First-principles data

formula	case	functional	remark	result
interstitial In near the interface of amorphous Al2O3 on amorphous InGa3Zn2O8	5.7 Å into the amorphous InGa3Zn2O8 from interface 2, bonded to 6 O at charge +3, bonded to 1 In + 3 O at charge +1	r2SCAN	one site in one model; one charge is only metastable; the glass itself may hold the carrier; not converged with the cell's size; the same calculation in HSE06 missed its lab check	(+3/+1) charge transition level above the a-InGa3Zn2O8 VBM 2.13 eV
near-interfacial F_i defect in an a-HfO2/a-InGa3Zn2O8 stack	5.4 Å into the amorphous InGa3Zn2O8 from interface 1, bonded to 1 Ga at charge +1, bonded to 2 Zn at charge -1	HSE06	one site in one model; a metastable level; the glass itself may hold the carrier; this method missed its lab check	(0/-1) charge transition level above the a-InGa3Zn2O8 VBM 0.78 eV; thermodynamic transition level (0/-1), energy below the conduction band minimum of amorphous InGa3Zn2O8 2.09 eV; (0/-1) charge transition level above the a-HfO2 VBM 0.38 eV; thermodynamic transition level (0/-1), energy below the conduction band minimum of amorphous HfO2 5.18 eV